Simulation summary

When rhombohedral Li4TaBiNb2O12 (R3) (ε_[0001] = +1.5%, uniaxial) is calculated with DFT (PBEsol), the average lateral strain is -0.417 %.